First-principles data

## cubic Rb2KMoF6 (No. 225)
r2SCAN+U results
electron effective mass: 0.53 electron masses

## KNbOBr4 (C2)
r2SCAN+rVV10 results
electron effective mass: 2.20 electron masses

## monoclinic Ag2CdSiTe3Se (No. 8)
r2SCAN+rVV10 results
electron effective mass: 0.12 electron masses

## Ba2ZnB6O12 (P-1)
r2SCAN results
electron effective mass: 0.68 electron masses

## monoclinic C10H10N2O2S (No. 9)
r2SCAN+rVV10 results
electron effective mass: 3.60 electron masses

## monoclinic C14H19BO4 (No. 4)
r2SCAN+rVV10 results
electron effective mass: 6.30 electron masses

## rhombohedral K4BeAs2 (No. 166)
r2SCAN+rVV10 results
electron effective mass: 0.30 electron masses

## Li2MgHgF8 (Cmmm)
r2SCAN results
electron effective mass: 5.80 electron masses

## Cs2Sn2Se3 (P-1)
r2SCAN+rVV10 results
electron effective mass: 0.66 electron masses

## triclinic CrVO3 (No. 1)
r2SCAN+U results
electron effective mass: 9.80 electron masses

## SrAl2H8 (C2/m)
r2SCAN results
electron effective mass: 0.57 electron masses

## triclinic C17H20F2N4O3S (No. 1)
r2SCAN+rVV10 results
electron effective mass: 6.60 electron masses

## spinel ZnIn2S4
r2SCAN results
electron effective mass: 0.16 electron masses

## orthorhombic Ca2SnO4 (No. 74)
r2SCAN results
electron effective mass: 0.39 electron masses

## monoclinic C8H7BrO2 (No. 4)
r2SCAN+rVV10 results
electron effective mass: 3.50 electron masses

## monoclinic C6H5ClN2O (No. 14)
r2SCAN+rVV10 results
electron effective mass: 12.00 electron masses

## TlHoGeCl6 (P312)
r2SCAN+rVV10 results
electron effective mass: 1.60 electron masses

## triclinic C16H12F3NO3 (No. 2)
r2SCAN+rVV10 results
electron effective mass: 19.00 electron masses

## ErFeO3 orthoferrite
r2SCAN+U results
electron effective mass: 3.80 electron masses

## monoclinic BaSrSiO4 (No. 11)
r2SCAN results
electron effective mass: 0.51 electron masses

## CsRbBi2O4 (C2)
r2SCAN results
electron effective mass: 0.96 electron masses

## monoclinic FrBeCl3 (No. 12)
r2SCAN+rVV10 results
electron effective mass: 0.39 electron masses

## cubic Cs2TlRhBr6 (No. 225)
r2SCAN+rVV10 results
electron effective mass: 0.44 electron masses

## SrAsH (R3m)
r2SCAN results
electron effective mass: 0.39 electron masses

## trigonal CsGdW2O8 (No. 164)
r2SCAN results
electron effective mass: 1.30 electron masses

## Sr2NF (R3m)
r2SCAN results
electron effective mass: 0.37 electron masses

## Li3Ni4SbO8 (C2/m)
r2SCAN+U results
electron effective mass: 0.49 electron masses

## orthorhombic CaAl2S4 (No. 62)
r2SCAN results
electron effective mass: 0.94 electron masses

## triclinic Sr(ClO4)2·4H2O (No. 2)
r2SCAN+rVV10 results
electron effective mass: 0.57 electron masses

## tetragonal Cd2SnSiP4 (No. 82)
r2SCAN results
electron effective mass: 0.17 electron masses

## Tb5O4(SeO3)2Cl3 (C2/m)
r2SCAN results
electron effective mass: 1.70 electron masses

## wadeite-type Rb2ZrSi3O9
r2SCAN results
electron effective mass: 0.65 electron masses